Calculated properties

compound; space group; theory; remark; formation energy [eV per atom]
monoclinic ReMo3S4Se4; #6; revTPSS; doubtful: it includes the strain energy of another functional's geometry; -0.6
rhombohedral PbGeSTe; #160; PET-OMat-S (machine-learned potential); -; -0.3